Calculated properties

| Formula | System | Theory | ¹⁷O A-tensor eigenvalue of smallest magnitude [MHz] | Oxygen-17 hyperfine interaction tensor eigenvalue with the middle absolute value [MHz] | Largest-magnitude principal value of the ¹⁷O hyperfine tensor [MHz] | Core-polarization contribution to the ¹⁷O isotropic hyperfine coupling constant [MHz] |
|---|---|---|---|---|---|---|
| monoclinic HfO2 | hydrogen interstitial neighboring a tungsten atom occupying a hafnium lattice site (H_{i}–W_{Hf}), charge 0, spin 1/2, about C1 symmetry, nucleus: O with 2 Hf at 2.04 to 2.14 Å, 1 W at 2.06 Å and 1 H at 2.07 Å, 2.06 Å from the atom with the most spin | HSE06 | 6.61 | -8.69 | 9.61 | 2.31 |